crystal	space group	method	formation enthalpy [eV/atom]
CsK2BP2	C2/c	r²SCAN+rVV10	-0.55
Y2Pd3PtGa4	P-4m2, no. 115	r²SCAN	-0.88
Li2AgBrCl2	Cmc21	r²SCAN	-1.50
Li2Ba3TaO6	P-3m1, no. 164	r²SCAN	-2.75
PtAlTeO6	P42nm, no. 102	r²SCAN	-1.45
Sc4SbPSe2	P2/m, no. 10	r²SCAN	-1.62
Ti2Ir2Sn	P4/mbm	r²SCAN	-0.76
CaCu(CO3)2	P-1, no. 2	r²SCAN	-1.79
CuS2O7	P-1, no. 2	r²SCAN	-1.21
Y2MgVO6	P21/c, no. 14	r²SCAN+U	-3.38
Li2PaPt2	R-3m, no. 166	r²SCAN	-0.79
Cu3Mn(PO4)4	Pm	r²SCAN+U	-1.78